Calculated properties

compound  symmetry  case  method  remark  result  measured
α-quartz SiO2  P3221  F on O's site, net spin 1 μB at charge 0 and 0 μB at charge -1, in a metastable form at charge 0  DD-r2SCAN  one charge is never the lowest (negative U); it has rearranged away from the named sites  (-1/0) defect level above the top of the valence band 6.62 eV; (-1/0) defect level below the bottom of the conduction band 3.96 eV  -
monoclinic HfO2  P21/c  As at the Hf position, spin magnetic moments of 1 and 0 μB in charge states -4 and -5, respectively  DD-r2SCAN  it has rearranged away from the named sites; one charge is never the lowest (negative U)  (-5/-4) defect level above the top of the valence band 5.11 eV; (-5/-4) defect level below the bottom of the conduction band 1.47 eV  -
4H-SiC  -  interstitial N atom, overall spin moment 1 μB when the defect charge is 0, 0 μB when it is -1, metastable arrangement when it is -1  r2SCAN  this method missed its lab check  (-1/0) defect level above the top of the valence band 2.02 eV; (-1/0) defect level below the bottom of the conduction band 0.58 eV  -
GaN  -  N interstitial, lowest formation energy configuration for each q  DD-r2SCAN  not checked against measurements  (0/+1) defect level above the top of the valence band 2.25 eV; ∂(ε(+1/0) − E_VBM)/∂P -5 meV/GPa; d[EC − ε(+1/0)]/dP 43 meV/GPa  -
adsorbed Na atom (Na_ad) on free-standing monolayer 1T-HfS2  -  -  r2SCAN+rVV10  a shallow level, mostly set by the cell's size; depends on the cell's size; such values missed their lab check  (0/+1) defect level above the top of the valence band 1.40 eV; (0/+1) defect level below the bottom of the conduction band 0.22 eV; ε(+1/0) − E_vac -5.31 eV  -
V_S–Mo_S vacancy–substitution complex, coplanar, in isolated monolayer 2H-MoS2  -  -  dielectric-dependent range-separated hybrid r2SCAN  such values missed their lab check  (0/+1) defect level above the top of the valence band 0.79 eV; (0/+1) defect level below the bottom of the conduction band 1.96 eV; ε(+1/0) − E_vac -5.87 eV; (-1/0) defect level above the top of the valence band 1.96 eV; (-1/0) defect level below the bottom of the conduction band 0.79 eV; ε(0/-1) − E_vac -4.70 eV  -
bixbyite In2O3  Ia-3  vacancy on the O sublattice paired with an interstitial H atom, overall spin moment 1 μB when the defect charge is +2, 0 μB when it is +1, metastable arrangement when it is +2  DD-r2SCAN  one charge is never the lowest (negative U); the pair isn't bound at some charges  (+1/+2) defect level above the top of the valence band 1.96 eV; (+1/+2) defect level below the bottom of the conduction band 1.56 eV  -
zincblende BN  -  interstitial Ti atom  DD-RSH-CAM  a lower state may be missing; less sure for a partly filled d or f shell; this method missed its lab check  (+3/+4) defect level above the top of the valence band 0.99 eV; (+3/+4) defect level below the bottom of the conduction band 5.55 eV; (+2/+3) defect level above the top of the valence band 2.15 eV; (+2/+3) defect level below the bottom of the conduction band 4.39 eV; (+1/+2) defect level above the top of the valence band 3.36 eV; (+1/+2) defect level below the bottom of the conduction band 3.18 eV  -
molybdenum substituting for tungsten next to one hydrogen adatom in free-standing monolayer 2H-WS2  -  -  r2SCAN+rVV10 + spin-orbit coupling  the same atoms are lower as another defect; such values missed their lab check  (0/+1) defect level above the top of the valence band 0.64 eV; (0/+1) defect level below the bottom of the conduction band 1.07 eV; ε(+1/0) − E_vac -5.08 eV  -
corundum (Al2O3)  -  F at the O position paired with a vacancy on the Al sublattice, lowest formation energy configuration for each q  DD-r2SCAN  its two charges lie on unlike sites or axes; not checked against measurements  (-2/-1) defect level above the top of the valence band 2.83 eV; ∂(ε(-1/-2) − E_VBM)/∂P 5 meV/GPa; d[EC − ε(-1/-2)]/dP 46 meV/GPa  -
cassiterite (SnO2)  -  Sb at the Sn position  HSE06 + a hydrogenic model with r2SCAN's band mass  the host's gap may be too narrow; this method missed its lab check  (0/+1) defect level above the top of the valence band 2.84 eV; (0/+1) defect level below the bottom of the conduction band 0.03 eV  SnO2 (P42/mnm): defect level below the conduction band = 35 meV (for Sb, donor)
intralayer interstitial S_i in unsupported monolayer GaS  -  -  rev-vdW-DF2  one charge is never the lowest in HSE06 (negative U); its spin or shape changed in this method; such values missed their lab check  (+1/+2) defect level above the top of the valence band -0.67 eV; (+1/+2) defect level below the bottom of the conduction band 3.10 eV; ε(+2/+1) − E_vac -7.12 eV; (0/+1) defect level above the top of the valence band -0.28 eV; (0/+1) defect level below the bottom of the conduction band 2.71 eV; ε(+1/0) − E_vac -6.73 eV  -
polar orthorhombic ZrO2  -  P at the O position, site 4a, local environment Zr: 3, O: 1, mean bond length at the site 2.23 Å  HSE06  the host's gap may be too narrow; not checked against measurements  (+1/+3) defect level above the top of the valence band 2.95 eV; (+1/+3) defect level below the bottom of the conduction band 2.57 eV; (-1/+1) defect level above the top of the valence band 3.31 eV; (-1/+1) defect level below the bottom of the conduction band 2.22 eV  -
zinc-blende InP  F-43m  P on In's site, in its lowest form at each charge  r2SCAN  -  (+1/+2) defect level above the top of the valence band 0.69 eV; ∂(ε(+2/+1) − E_VBM)/∂P 16 meV/GPa; d[EC − ε(+2/+1)]/dP 70 meV/GPa  -
cubic BAs  -  F at the As position  HSE06  -  (0/+1) defect level above the top of the valence band 0.62 eV; (0/+1) defect level below the bottom of the conduction band 1.21 eV; (-1/0) defect level above the top of the valence band 1.22 eV; (-1/0) defect level below the bottom of the conduction band 0.61 eV  -
free-standing puckered SnS ML with C at one S site  -  -  rev-vdW-DF2  such values missed their lab check  (-1/0) defect level above the top of the valence band 0.95 eV; (-1/0) defect level below the bottom of the conduction band 0.56 eV; ε(0/-1) − E_vac -3.84 eV  -
excess La atom dissolved in methylated organosilicate (SiCOH), one –CH3 per Si  -  energetically preferred site of each cell, arithmetic mean over cells  DD-PBE0 on r2SCAN geometries  not checked against measurements; the glass is a bond-switching model  (+1/+2) defect level above the top of the valence band 4.03 eV; (0/+1) defect level above the top of the valence band 6.94 eV  -
α-Si3N4  -  As at the Si position, Wyckoff 6c, CN = 4 (N), d_avg = 1.74 Å  HSE06  the host's gap may be too narrow; this method missed its lab check  (-1/+1) defect level above the top of the valence band 3.44 eV; (-1/+1) defect level below the bottom of the conduction band 2.69 eV; (-3/-1) defect level above the top of the valence band 5.14 eV; (-3/-1) defect level below the bottom of the conduction band 0.99 eV  -
ZnTe  -  Sb at the Zn position  DD-RSH-CAM  spin-orbit coupling matters here, and is left out; a charge may not be stable  (+1/+2) defect level above the top of the valence band 0.26 eV; (+1/+2) defect level below the bottom of the conduction band 2.55 eV; (-2/-1) defect level above the top of the valence band 2.40 eV; (-2/-1) defect level below the bottom of the conduction band 0.40 eV  -
an extra Na atom in amorphous SiO2 of low density  -  mean over cells' lowest sites  r2SCAN+rVV10 on r2SCAN geometries  not checked against measurements; the glass is a bond-switching model; charge or spin leaves the guest in some cells  (0/+1) defect level above the top of the valence band 5.55 eV  -
Nb-for-Mo substitution in a freestanding 2H-phase MoTe2 monolayer  -  -  r2SCAN+rVV10  depends on the cell's size; such values missed their lab check  (0/+1) defect level above the top of the valence band -0.21 eV; (0/+1) defect level below the bottom of the conduction band 1.38 eV; ε(+1/0) − E_vac -5.29 eV  -
Cu2O  Pn-3m  B on Cu's site  HSE06  spin-orbit coupling matters here, and is left out; a charge may not be stable  (+1/+2) defect level above the top of the valence band 0.09 eV; (+1/+2) defect level below the bottom of the conduction band 1.94 eV  -
InN  -  Fe at the In position  r2SCAN with HSE06 band edges  an unsure finite-size correction; less sure for a partly filled d or f shell; this method missed its lab check  (0/+1) defect level above the top of the valence band 0.44 eV; (0/+1) defect level below the bottom of the conduction band 0.24 eV  -
LiNbO3-type LiTaO3  -  interstitial P atom  r2SCAN with HSE06 band edges  a lower state may be missing; an unsure finite-size correction; the host's gap is unsure  (+3/+5) defect level above the top of the valence band 3.50 eV; (+3/+5) defect level below the bottom of the conduction band 1.94 eV  -